Simulation summary

| compound | space group | system | functional | result |
|---|---|---|---|---|
| KNbS3 | R3m | - | r2SCAN | conduction-band effective mass 0.46 m0 |
| Nb2AsP | Pc | -0.75% biaxial strain in the (001) plane | PET-OMat-S (machine-learned potential) | volume 16.9 A^3/atom |